formula, symmetry, case, theory, remark, A_iso(¹⁷⁷Hf) [MHz], ¹⁷⁷Hf anisotropic hyperfine parameter b (A∥ = a + 2b) [MHz]
baddeleyite-type HfO2, -, "Sr incorporated on the Hf sublattice next to F incorporated on the O sublattice (Sr_Hf–F_O), charge 0, spin 1/2, on the O site with 3 Hf at a mean 2.08 Å, about C1 symmetry, nucleus: Hf with 7 O at 2.04 to 2.23 Å, 3.08 Å from the atom with the most spin", HSE06 hybrid DFT, this charge is never the stable one; the isotropic part lacks core polarization, -6.84, -0.31
ordered Hf0.5Zr0.5O2, Pc, "O monovacancy next to Sr incorporated on the Hf sublattice (V_O–Sr_Hf), polar orthorhombic phase, Hf and Zr in alternate (001) planes, charge +1, spin 1/2, on the O site with 2 Hf and 1 Zr at a mean 2.11 Å, about C1 symmetry, nucleus: Hf with 7 O at 2.09 to 2.23 Å, 3.81 Å from the atom with the most spin", PBEsol on HSE06 geometries, this charge is never the stable one; the isotropic part lacks core polarization, -11.1, 1.19